Calculations on SrCdW2O8 (I-4) with GGA-PBEsol (remark: doubtful) yield a directional harmonic mean hole mass ⟨1/mh*⟩⁻¹ of 2.276 m_e.